First-principles data

amorphous In-Zn-O with In:Zn = 1:1, In atom (bonded to 6 O; 2.78 Å from the defect) at an O vacancy holding one H (charge +1; as H on metal; the missing O was bonded to 4 In; nearest metals In at 2.1 Å, In at 2.2 Å, In at 2.8 Å, Zn at 3.2 Å and In at 3.2 Å)
functional: r²SCAN
remark: not checked against measurements; a learned potential made the glass; includes a lasting rearrangement of the glass; without the cell's charged background, about 0.2 eV higher per unit of positive charge; with the core hole its sign may differ
In 1s XPS binding energy shift (initial-state approximation) referenced to the mean of all In sites in the defect-free film: 0.07 eV
initial-state In 1s core-level binding energy shift relative to the same atom in the defect-free structure: 0.11 eV

amorphous In-Ga-Zn oxide (In:Ga:Zn = 2:3:1), In atom (bonded to 5 O; to 6 O without the defect; 2.50 Å from the defect) at an O vacancy holding two H (charge +2; as one H on metal and a hydroxyl; the missing O was bonded to 2 In, 1 Ga and 1 Zn; nearest metals Ga at 1.8 Å, In at 2.2 Å, Zn at 2.5 Å, In at 2.5 Å and In at 3.6 Å)
functional: r²SCAN
remark: not checked against measurements; a learned potential made the glass; without the cell's charged background, about 0.2 eV higher per unit of positive charge; with the core hole its sign may differ
In 1s XPS binding energy shift (initial-state approximation) referenced to the mean of all In sites in the defect-free film: 0.50 eV
initial-state In 1s core-level binding energy shift relative to the same atom in the defect-free structure: 0.61 eV

In2O3 in the amorphous phase, In atom (bonded to 6 O; 3.66 Å from the defect) at an O vacancy (charge 0; the missing O was bonded to 3 In; nearest metals In at 1.9 Å, In at 2.4 Å, In at 3.1 Å, In at 3.7 Å and In at 3.8 Å)
functional: r²SCAN
remark: not checked against measurements; a learned potential made the glass; the structure isn't a minimum in HSE06; it may ionize in a larger cell; includes a lasting rearrangement of the glass; with the core hole its sign may differ
In 1s XPS binding energy shift (initial-state approximation) referenced to the mean of all In sites in the defect-free film: 0.06 eV
initial-state In 1s core-level binding energy shift relative to the same atom in the defect-free structure: -0.10 eV

reduced-density amorphous InGaZnO4 (ρ = 4.75 g cm⁻³), In atom (bonded to 4 O and 1 H; to 5 O without the defect; 2.15 Å from the defect) at an O vacancy holding one H (charge +1; as H on metal; the missing O was bonded to 2 In and 1 Ga; nearest metals Ga at 1.8 Å, In at 2.3 Å, In at 2.7 Å, Zn at 3.2 Å and In at 3.5 Å)
functional: r²SCAN
remark: not checked against measurements; a learned potential made the glass; without the cell's charged background, about 0.2 eV higher per unit of positive charge; with the core hole its sign may differ
In 1s XPS binding energy shift (initial-state approximation) referenced to the mean of all In sites in the defect-free film: 0.86 eV
initial-state In 1s core-level binding energy shift relative to the same atom in the defect-free structure: 0.82 eV

amorphous mixed oxide of indium, gallium and zinc in the atomic proportions 3:1:2, In atom (with a share of the trapped electrons; neighbours O at 2.00, 2.25 and 2.39 Å; nearest metal In at 2.85 Å; 1.54 Å from the defect) at an O vacancy (charge 0; the missing O was bonded to 2 In, 1 Ga and 1 Zn; nearest metals In at 1.5 Å, In at 1.7 Å, Ga at 2.3 Å, Zn at 2.9 Å and Ga at 3.4 Å)
functional: r²SCAN
remark: not checked against measurements; a learned potential made the glass; includes a lasting rearrangement of the glass; with the core hole its sign may differ
In 1s XPS binding energy shift (initial-state approximation) referenced to the mean of all In sites in the defect-free film: 0.35 eV
initial-state In 1s core-level binding energy shift relative to the same atom in the defect-free structure: 0.28 eV

amorphous In-Ga-O with In:Ga = 1:5, In atom (with a share of the trapped electrons; neighbours O at 2.18, 2.18, 2.45 and 2.53 Å; nearest metal Ga at 2.67 Å; 3.57 Å from the defect) at interstitial H (charge -1; as a hydroxyl; nearest metals Ga at 2.5 Å, Ga at 2.5 Å, Ga at 2.7 Å, Ga at 3.0 Å and Ga at 3.1 Å)
functional: r²SCAN
remark: not checked against measurements; a learned potential made the glass; metals trap two of the electrons, and in HSE06 such forms are almost never as stable as charge +1; includes a lasting rearrangement of the glass; without the cell's charged background, about 0.2 eV higher per unit of positive charge; with the core hole its sign may differ
In 1s XPS binding energy shift (initial-state approximation) referenced to the mean of all In sites in the defect-free film: 0.04 eV
initial-state In 1s core-level binding energy shift relative to the same atom in the defect-free structure: 0.04 eV

amorphous mixed oxide of indium, gallium and zinc in the atomic proportions 4:2:3, In atom (bonded to 6 O; 3.92 Å from the defect) at an O vacancy holding one H (charge +1; as H on metal; the missing O was bonded to 1 In, 1 Ga and 1 Zn; nearest metals Ga at 1.8 Å, In at 2.1 Å, Zn at 2.4 Å, In at 3.2 Å and Zn at 3.3 Å)
functional: r²SCAN
remark: not checked against measurements; a learned potential made the glass; without the cell's charged background, about 0.2 eV higher per unit of positive charge; with the core hole its sign may differ
In 1s XPS binding energy shift (initial-state approximation) referenced to the mean of all In sites in the defect-free film: 0.13 eV
initial-state In 1s core-level binding energy shift relative to the same atom in the defect-free structure: 0.02 eV

amorphous mixed oxide of indium, gallium and zinc in the atomic proportions 5:1:3, In atom (neighbours O at 2.03, 2.03, 2.09, 2.34 and 2.40 Å; nearest metal Ga at 3.03 Å; 3.08 Å from the defect) at interstitial H (charge +1; as a hydroxyl; nearest metals Zn at 2.4 Å, In at 2.7 Å, In at 2.9 Å, In at 2.9 Å and In at 2.9 Å)
functional: r²SCAN
remark: not checked against measurements; a learned potential made the glass; includes a lasting rearrangement of the glass; without the cell's charged background, about 0.2 eV higher per unit of positive charge; with the core hole its sign may differ
In 1s XPS binding energy shift (initial-state approximation) referenced to the mean of all In sites in the defect-free film: 0.22 eV
initial-state In 1s core-level binding energy shift relative to the same atom in the defect-free structure: 0.34 eV

amorphous In-Ga-O with In:Ga = 1:1, In atom (bonded to 5 O; 3.29 Å from the defect) at interstitial H (charge +1; as a hydroxyl; nearest metals Ga at 2.4 Å, In at 2.7 Å, Ga at 2.8 Å, In at 2.9 Å and In at 3.1 Å)
functional: r²SCAN
remark: not checked against measurements; a learned potential made the glass; includes a lasting rearrangement of the glass; without the cell's charged background, about 0.2 eV higher per unit of positive charge; with the core hole its sign may differ
In 1s XPS binding energy shift (initial-state approximation) referenced to the mean of all In sites in the defect-free film: 0.78 eV
initial-state In 1s core-level binding energy shift relative to the same atom in the defect-free structure: -0.12 eV

amorphous In-Ga-Zn oxide (In:Ga:Zn = 2:1:1), In atom (bonded to 6 O; 2.57 Å from the defect) at interstitial H (charge -1; as a hydroxyl; nearest metals Zn at 2.3 Å, In at 2.6 Å, In at 2.7 Å, In at 3.0 Å and In at 3.0 Å)
functional: r²SCAN
remark: not checked against measurements; a learned potential made the glass; it may ionize in a larger cell; metals trap two of the electrons, and in HSE06 such forms are almost never as stable as charge +1; without the cell's charged background, about 0.2 eV higher per unit of positive charge; with the core hole its sign may differ
In 1s XPS binding energy shift (initial-state approximation) referenced to the mean of all In sites in the defect-free film: -0.07 eV
initial-state In 1s core-level binding energy shift relative to the same atom in the defect-free structure: 0.21 eV

amorphous In-Ga-O with In:Ga = 1:2, In atom (bonded to 5 O and 1 H; to 5 O without the defect; 1.88 Å from the defect) at interstitial H (charge -1; as H on metal; nearest metals In at 1.9 Å, In at 1.9 Å, Ga at 2.7 Å, Ga at 2.8 Å and Ga at 3.3 Å)
functional: r²SCAN
remark: not checked against measurements; a learned potential made the glass; usually not the lowest form at this charge; without the cell's charged background, about 0.2 eV higher per unit of positive charge; with the core hole its sign may differ
In 1s XPS binding energy shift (initial-state approximation) referenced to the mean of all In sites in the defect-free film: -0.04 eV
initial-state In 1s core-level binding energy shift relative to the same atom in the defect-free structure: 0.02 eV

amorphous mixed oxide of indium, gallium and zinc in the atomic proportions 1:2:1, In atom (with a share of the trapped electrons; neighbours O at 2.12, 2.16, 2.18 and 2.46 Å; nearest metal Ga at 2.67 Å; 1.44 Å from the defect) at an O vacancy (charge 0; the missing O was bonded to 1 In, 2 Ga and 1 Zn; nearest metals In at 1.4 Å, Ga at 1.8 Å, Zn at 2.5 Å, Ga at 2.5 Å and Ga at 3.5 Å)
functional: r²SCAN
remark: not checked against measurements; a learned potential made the glass; with the core hole its sign may differ
In 1s XPS binding energy shift (initial-state approximation) referenced to the mean of all In sites in the defect-free film: 0.37 eV
initial-state In 1s core-level binding energy shift relative to the same atom in the defect-free structure: 0.55 eV